Simulation summary

Q: What does ωB97M-V/SMD//B3LYP-D4 with no outer waters give for the [Ce(C6H4O2)2(H2O)4]⁻ anion in water (distorted dodecahedral, doublet, ligand bound by 4 phenolic O; ligand, in any protonation state: catecholate)?
A: The lowest Wiberg bond order from Ce to the ligand's phenolic O is 0.40, the highest Wiberg bond order from Ce to the ligand's phenolic O is 0.60, the lowest Wiberg bond order from Ce to water is 0.17 and the highest Wiberg bond order from Ce to water is 0.23.